Simulation summary

Within r²SCAN, Zr3IrPd in Cmcm is found to have a width of hyperbolic range of 0.00 eV and a mean interband ε2 from 800 to 2500 nm of 53.
Within r²SCAN, orthorhombic B4Ca2Rh5 in Fmmm is found to have a width of hyperbolic range of 0.00 eV and a mean interband ε2 from 800 to 2500 nm of 22.